Calculated properties

Compound & Space group & Method & Remark & Result \\
\hline
MnFe$_3$B$_4$ & Cm & HSE & - & calculated electronic band gap 0.00 eV \\
SnHBr$_3$ & P6$_3$ & r2SCAN+D3(BJ) & without LO-TO splitting & highest Γ-point phonon frequency 1986 1/cm \\